a-Ta₀.₉La₀.₁O₂.₄–4H-SiC interface / r2SCAN with hybrid band edges (remark: a learned potential made the glass; this method failed a lab check: barrier for electrons) / electron barrier height: 0.404 eV
cubic HoTe(100)/tetragonal ThOSe(001) / r2SCAN+rVV10 (remark: this method failed a lab check: work of separation) / W_sep: 0.639 J m-2
Fm-3m Ir(111) on R-3m BaTiF6(11-20) / r2SCAN+rVV10 with HSE06 band edges (remark: this method failed a lab check: a barrier's change between two metals on one substrate) / electron injection barrier: 0.843 eV / hole injection barrier: 5.80 eV
tetragonal Cs₂HgO₂(110)/cubic Si(100) interface, coincidence cell 3 / r2SCAN+rVV10 with HSE06 band edges / valence band step from Si to Cs₂HgO₂: -1.58 eV / conduction band step from Si to Cs₂HgO₂: 0.709 eV